{"compound": "TiNiCuZn", "space_group": "F-43m", "system": "Zr substituting for Ti, 1 in 8", "method": "HSE06", "density of states within about 0.4 eV of the Fermi level [states/eV per atom]": 0.560}
{"compound": "La6In2Au10Ag3Ga9", "space_group": "#3", "system": "large pair separation", "method": "HSE03", "density of states within about 0.4 eV of the Fermi level [states/eV per atom]": 0.446}
{"compound": "La2PtGa", "space_group": "#11", "system": "neutral N_{i} center, supercell of 32 atoms", "method": "optB88-vdW", "density of states within about 0.4 eV of the Fermi level [states/eV per atom]": 0.886}
{"compound": "Au2Ga2Sb", "space_group": "P63/mmc", "system": "neutral Sb-on-Au antisite, 30-atom cell", "method": "vdW-DF3-opt2", "density of states within about 0.4 eV of the Fermi level [states/eV per atom]": 0.354}
{"compound": "Zr3V2C5", "space_group": "R-3m", "system": "neutral C vacancy (next to 6 V), 40-atom cell", "method": "r2SCAN", "density of states within about 0.4 eV of the Fermi level [states/eV per atom]": 0.310}
{"compound": "Ba2Pt3CuGe4", "space_group": "#21", "system": "Ni_{Pt} center (4-fold site), substitution level 1/9", "method": "optB88-vdW", "density of states within about 0.4 eV of the Fermi level [states/eV per atom]": 0.518}
{"compound": "ordered TaMoS0.5Se3.5", "space_group": "#6", "system": "Bi_{Se} center (site 4 of 7), substitution level 1/14", "method": "mBEEF", "density of states within about 0.4 eV of the Fermi level [states/eV per atom]": 0.482}
{"compound": "W2TiVO8", "space_group": "#10", "system": "neutral Vac_{O} center (next to 2 Ti and 1 W), supercell of 24 atoms", "method": "HSE06", "remark": "not the ground state", "density of states within about 0.4 eV of the Fermi level [states/eV per atom]": 0.112, "spin polarisation near the Fermi level [%]": 62.36, "net spin moment of the cell [μB]": 8, "largest spin moment on one atom [μB]": 1.899}
{"compound": "Au3Cu2Ge", "space_group": "#123", "system": "Sb_{Ge} center, substitution level 1/4", "method": "HISS", "remark": "doubtful", "density of states within about 0.4 eV of the Fermi level [states/eV per atom]": 0.282}
{"compound": "Ti2CoCu3Al2", "space_group": "#6", "system": "neutral Co_{Cu} center (next to 3 Al, 2 Co, 2 Cu and 2 Ti), supercell of 32 atoms", "method": "HSE06", "density of states within about 0.4 eV of the Fermi level [states/eV per atom]": 0.446}
{"compound": "Sc3RhAu2", "space_group": "P4/mmm", "system": "neutral Au-on-Rh antisite, 24-atom cell", "method": "HISS", "density of states within about 0.4 eV of the Fermi level [states/eV per atom]": 0.431}
{"compound": "Sr2Au3Bi", "space_group": "#69", "method": "BEEF-vdW", "density of states within about 0.4 eV of the Fermi level [states/eV per atom]": 0.302}